{"compound": "monoclinic HfO2", "space_group": "#14", "system": "tin at the hafnium position adjacent to titanium at the hafnium position, charge -1, spin 1/2, about C1 symmetry, nucleus: Ti with 7 O at 2.02 to 2.28 Å, part of the defect and with the most spin", "method": "PBEsol on HSE06 geometries", "remark": "not checked against measurements", "e²qQ/h of ⁴⁷Ti [MHz]": -54.9}
{"compound": "wurtzite AlN", "system": "titanium at the aluminum position adjacent to zinc at the aluminum position, charge +1, spin 1/2, about Cs symmetry, nucleus: Ti with 4 N at 1.89 to 1.93 Å, part of the defect, 4.95 Å from the atom with the most spin", "method": "DD-PBE0 on HSE06 geometries", "remark": "not checked against measurements", "e²qQ/h of ⁴⁷Ti [MHz]": 11.6}
{"compound": "anatase (TiO2)", "system": "nitrogen at the oxygen position adjacent to nitrogen at the oxygen position, charge +1, spin 1/2, about Cs symmetry, nucleus: Ti with 4 O at 1.88 to 1.93 Å and 2 N at 1.93 to 2.09 Å, 2.09 Å from the atom with the most spin", "method": "r2SCAN on HSE06 geometries", "remark": "not checked against measurements; this charge is never the stable one", "e²qQ/h of ⁴⁷Ti [MHz]": 36.8}
{"compound": "tetragonal SrTiO3", "space_group": "I4/mcm", "system": "Os on Ti's site, charge 0, spin 1, about C1 symmetry, nucleus: Ti with 6 O at 1.89 to 2.02 Å, 3.94 Å from the atom with the most spin", "method": "PBEsol on HSE06 geometries", "remark": "not checked against measurements; some of the distortion may be the host's own", "e²qQ/h of ⁴⁷Ti [MHz]": 9.99}